Simulation summary

Task: estimate the LDA result for cubic Ti3Zn (Pm-3m).
Answer: density of states within about 0.4 eV of the Fermi level 1.219 states/eV per atom

Task: estimate the PBEsol result for C_N in orthorhombic ZrTiN (Pmn21) (1 in 8).
Answer: substitution energy 2.18 eV

Q: What does PET-OMAD-S (machine-learned potential) give for MgZnPt3Si (R3m)?
A: The shear modulus (Hill average) is 55.29 GPa, the Young's modulus (Hill average) is 149.4 GPa, the energy of mixing from Mg2Pt3Si and Zn2Pt3Si in the R-3m structure is -15.84 meV/atom and the Poisson's ratio (Hill average) is 0.351.

Task: estimate the r²SCAN+rVV10 result for Ag_Cu in hexagonal SrNiCuSi (P-6m2) (1 in 8).
Answer: substitution energy 0.63 eV

Task: estimate the BEEF-vdW result for the (10-11) rhombohedral Pt4Ag surface (R-3m) (4.8 Å film).
Answer: work function 5.73 eV

Task: estimate the HSEsol result for hexagonal Co2Al5 (P63/mmc) (remark: doubtful: the average over energy may be far from the value at the Fermi level itself, and can even change the other way).
Answer: density of states within about 0.4 eV of the Fermi level 0.140 states/eV per atom

Q: What does optB88-vdW give for the (010) monoclinic Ca2Cu2Ga surface (C2/c) (11.1 Å film) (remark: doubtful: it includes the strain energy of another functional's geometry)?
A: The surface energy is 1.19 J/m2.

Q: What does r2SCAN give for the (101) tetragonal Sc5CoAg4 surface (P4/mmm) (9.6 Å film)?
A: The net moment is 0.03 μB/atom.

Task: estimate the r2SCAN result for Ir5CuAl4 (P4/mmm).
Answer: lattice constant a 2.985 Å, lattice constant c 14.92 Å, density 14.15 g/cm³, mean distance to the nearest neighbour 2.555 Å and shortest distance between two atoms 2.524 Å

Task: estimate the HSE06 result for monoclinic LaYCu2S2Te2 (Pc).
Answer: bulk modulus 65 GPa

Task: estimate the HSE06 result for a (100)-oriented slab of Zn2InAl2 (about 10 Å thick (on the ordered crystal's own axes), with Mg for the outermost In) (remark: doubtful).
Answer: density of states within about 0.2 eV of the Fermi level 0.382 states/eV per atom

Task: estimate the PBEsol result for Pt_Ni in tetragonal HfNiSi2 (P4/nmm) (1 in 8).
Answer: substitution energy 0.01 eV

Q: What does PBE0 give for Si_As in monoclinic SrAsH (P21/m) (1 in 16)?
A: The calculated gap between filled and empty levels is 1.156 eV, the net spin moment of the cell is 1 μB and the largest spin moment on one atom is 0.191 μB.

Task: estimate the HSE06 result for orthorhombic Ba2HgAsP (Cmc21).
Answer: volume 31.6 Å³/atom

Q: What does TPSS give for the (10-10) trigonal potassium bismuth sulfide surface (P-3m1) (3.5 Å film) (remark: doubtful)?
A: The work function is 4.92 eV.

Q: What does PBEsol give for neutral V_Zr (4-fold site) in tetragonal Zr3SiO8 (I-42m) (24-atom cell)?
A: The calculated widest gap near the Fermi level is 3.626 eV and the calculated gap between filled and empty levels is 0.000 eV.